DFT results

When the gas-phase electron-impact dissociative ionization e + Ru(CO)2(PF3) → Ru(CO)2⁺ + PF3 + 2e is calculated with ωB97M-V//ωB97X-D3(BJ) (remark: not checked against measurements; far from the other functionals), the thermochemical threshold Eth(0 K) is 8.74 eV.
We ran CCSD(T)//ωB97X-D3(BJ) on dissociative ionization of gaseous Si2H5Cl into Si2H5 + Cl⁺ + 2 e⁻ by electron impact (parent molecule: chlorodisilane) (remark: not checked against measurements) and found that its thermochemical threshold Eth(0 K) is 17.39 eV.
We ran r²SCAN-D4//ωB97X-D3(BJ) on the gas-phase dissociative electron attachment e⁻ + ZnCl(dmp) → Zn(dmp)⁻ (rearranged) + Cl (dmp: 3-dimethylaminopropyl) (remark: not checked against measurements) and found that its thermochemical threshold Eth(0 K) is 4.45 eV.
When the gas-phase ion-pair dissociation e⁻ + GaHI2 → GaI2⁺ + H⁻ + e⁻ is calculated with B2GP-PLYP-D3(BJ)//ωB97X-D3(BJ) (remark: not checked against measurements), the thermochemical threshold Eth(0 K) is 9.75 eV.
We ran PBE0-D3(BJ)//ωB97X-D3(BJ) on the gas-phase electron–TeCl4 collision process yielding the TeCl3⁺ fragment ion, a neutral Cl atom and 2 free electrons (remark: not checked against measurements) and found that its thermochemical threshold Eth(0 K) is 10.33 eV.
When dissociative electron capture by gaseous AgCl(NH3) to give Ag(NH3) + Cl⁻ is calculated with CCSD(T)//ωB97X-D3(BJ) (remark: not checked against measurements), the thermochemical threshold Eth(0 K) is 0.68 eV.
When the gas-phase dissociative electron attachment e⁻ + SiCl3(Me-amd) → SiCl3⁻ + Me-amd (Me-amd: N,N'-dimethylacetamidinato) is calculated with B2GP-PLYP-D3(BJ)//ωB97X-D3(BJ) (remark: not checked against measurements), the thermochemical threshold Eth(0 K) is 1.60 eV.
We ran r²SCAN-D4//ωB97X-D3(BJ) on the gas-phase electron–WF2Cl collision process yielding the WF2⁺ fragment ion, a neutral Cl atom and 2 free electrons (remark: not checked against measurements) and found that its thermochemical threshold Eth(0 K) is 12.57 eV.
We ran PBE0-D3(BJ)//ωB97X-D3(BJ) on the gas-phase dissociative ionization e⁻ + MoCl(NCMe)2 → Mo(NCMe)2 + Cl⁺ + 2 e⁻ (NCMe: acetonitrile) (remark: not checked against measurements) and found that its thermochemical threshold Eth(0 K) is 17.57 eV.
We ran B2GP-PLYP-D3(BJ)//ωB97X-D3(BJ) on the gas-phase dissociative electron attachment e⁻ + Mo(NtBu)2Br → Mo(NtBu)Br + NtBu⁻ (remark: not checked against measurements; spin-contaminated) and found that its thermochemical threshold Eth(0 K) is 4.66 eV.
We ran ωB97M-V//ωB97X-D3(BJ) on the dissociative (e,2e) ionization of gas-phase Al(OH2) to Al⁺ and neutral H2O (remark: not checked against measurements; a structure keeps a stray imaginary mode; the neutral has a lower form) and found that its thermochemical threshold Eth(0 K) is 5.97 eV.
We ran CCSD(T)//ωB97X-D3(BJ) on the gas-phase dissociative ionization e⁻ + ScMe2 → ScMe⁺ + CH3 + 2 e⁻ (remark: not checked against measurements) and found that its thermochemical threshold Eth(0 K) is 8.95 eV.
We ran B2GP-PLYP-D3(BJ)//ωB97X-D3(BJ) on the gas-phase dissociative ionization e⁻ + MoEtCl4 → MoCl4⁺ + C2H5 + 2 e⁻ (remark: not checked against measurements) and found that its thermochemical threshold Eth(0 K) is 9.67 eV.
We ran PBE0-D3(BJ)//ωB97X-D3(BJ) on the gas-phase dissociative ionization e⁻ + Mo(OH)3 → Mo(OH)2 + OH⁺ + 2 e⁻ (remark: not checked against measurements) and found that its thermochemical threshold Eth(0 K) is 17.31 eV.
When the gas-phase dissociative ionization e⁻ + Zr(OMe)3(SMe) → Zr(OMe)2(SMe)⁺ + OCH3 + 2 e⁻ is calculated with ωB97M-V//ωB97X-D3(BJ) (remark: not checked against measurements), the thermochemical threshold Eth(0 K) is 10.91 eV.
We ran ωB97M-V//ωB97X-D3(BJ) on the gas-phase dissociative ionization e⁻ + Al(nPr)Cl2 → AlCl2 + nPr⁺ (rearranged) + 2 e⁻ (remark: not checked against measurements) and found that its thermochemical threshold Eth(0 K) is 10.55 eV.
We ran PBE0-D3(BJ)//ωB97X-D3(BJ) on the gas-phase dissociative ionization e⁻ + WCpH2 → WCpH + H⁺ + 2 e⁻ (remark: not checked against measurements; a ground state's spin is unsure) and found that its thermochemical threshold Eth(0 K) is 16.57 eV.
When the gas-phase dissociative electron attachment e⁻ + SiMe2(SH) → SiMe2 + SH⁻ is calculated with r²SCAN-D4//ωB97X-D3(BJ) (remark: not checked against measurements), the thermochemical threshold Eth(0 K) is 0.93 eV.
We ran B2GP-PLYP-D3(BJ)//ωB97X-D3(BJ) on the gas-phase dissociative ionization e⁻ + Mo(CO)5(PMe3) → Mo(CO)5 + PMe3⁺ + 2 e⁻ (remark: not checked against measurements) and found that its thermochemical threshold Eth(0 K) is 9.94 eV.
We ran PBE0-D3(BJ)//ωB97X-D3(BJ) on the gas-phase dissociative ionization e⁻ + InMe2(tBu) → InMe2⁺ + tBu + 2 e⁻ (remark: not checked against measurements) and found that its thermochemical threshold Eth(0 K) is 7.82 eV.
When the gas-phase ion-pair formation e⁻ + WOS2 → WS2⁺ + O⁻ + e⁻ is calculated with CCSD(T)//ωB97X-D3(BJ) (remark: not checked against measurements; some of this molecule's thresholds have a large triples correction), the thermochemical threshold Eth(0 K) is 13.11 eV.
We ran r²SCAN-D4//ωB97X-D3(BJ) on the gas-phase dissociative ionization e⁻ + SbH2(OiPr) → SbH(OiPr) + H⁺ + 2 e⁻ (remark: not checked against measurements) and found that its thermochemical threshold Eth(0 K) is 16.23 eV.
We ran B2GP-PLYP-D3(BJ)//ωB97X-D3(BJ) on dissociative ionization of gaseous GaH2(OH2) into GaH(OH2) + H⁺ + 2 e⁻ by electron impact (remark: not checked against measurements) and found that its thermochemical threshold Eth(0 K) is 15.32 eV.
We ran ωB97M-V//ωB97X-D3(BJ) on the gas-phase ion-pair formation e⁻ + SiCpCl2 → SiCpCl⁺ + Cl⁻ + e⁻ (remark: not checked against measurements) and found that its thermochemical threshold Eth(0 K) is 6.93 eV.